Calculations on tetragonal SrLa<sub>5</sub>Ni<sub>2</sub>N<sub>6</sub> in P4mm, tetragonal with DFT (r2SCAN) yield a G of 53 GPa and a modulus of elasticity in tension of 137 GPa.

Calculations on Ca3ZnCoO6 in R-3c with r²SCAN+U yield a G of 70 GPa and a modulus of elasticity in tension of 180 GPa.

Calculations on orthorhombic ZnMnO<sub>2</sub> in Pca2<sub>1</sub>, orthorhombic with r²SCAN+U yield a G of 32.1 GPa and a modulus of elasticity in tension of 89.3 GPa.

With DFT (r2SCAN), we obtain for cubic Fe<sub>7</sub>Al<sub>4</sub>Ge<sub>6</sub> in Im-3m, cubic a G of 75 GPa and a modulus of elasticity in tension of 190 GPa.